DFT results

r2SCANh gives Cd4S5Se3Sn2 (Pm) (remark: doubtful: it includes the strain energy of another functional's geometry) a ΔH_mix relative to Cd2SnSe4 (I-42m) and Cd2SnS4 (I-42m) of 2.294 meV/atom.